We ran HSE06 on an Al vacancy near the interface of a SiO2 layer on the polar faces of Al0.25Ga0.75N (3.1 Å into the Al0.25Ga0.75N from interface 1, the metal face, (0001), of Al0.25Ga0.75N against SiO2, site bonded to 4 N) (remark: one site in one model; a metastable level; the defect moves or rebonds away from this site; a broken-symmetry spin state; this method missed its lab check) and found that its E_t − E_v (+2/+1), Al0.25Ga0.75N is 0.60 eV, its (+2/+1) charge transition level below the CBM of Al0.25Ga0.75N is 3.12 eV, its trap energy E_T − E_V for the +2/+1 transition, with respect to the a-SiO2 valence band is 1.54 eV and its CTL (+2/+1) depth below the a-SiO2 CBM is 5.94 eV.

When an N dangling bond (backed by two Si and one Ga) with Se in place of the N near the interface of Si3N4 on the polar faces of Al0.25Ga0.75N (1.3 Å into the amorphous Si3N4 from interface 1, the metal face, (0001), of Al0.25Ga0.75N against Si3N4) is calculated with TASK (remark: one site in one model; one charge is only metastable; the glass itself may hold the carrier; the same calculation in HSE06 missed its lab check), the E_t − E_v (+1/0), Al0.25Ga0.75N is 0.58 eV.

We ran HISS on a near-interface V_N–H defect in the Al2O3/Al0.25Ga0.75N(0001) stack (interface 1 (Al2O3 on Ga-polar Al0.25Ga0.75N(0001)), 1.5 Å into the Al0.25Ga0.75N) (remark: one site in one model; the passivant doesn't stay bonded at the defect; includes a wider rearrangement of the stack; its depth differs with its charge; the same calculation in HSE06 missed its lab check) and found that its E_t − E_v (+4/+2), Al0.25Ga0.75N is 2.60 eV and its E_t − E_v (+2/0), Al0.25Ga0.75N is 3.10 eV.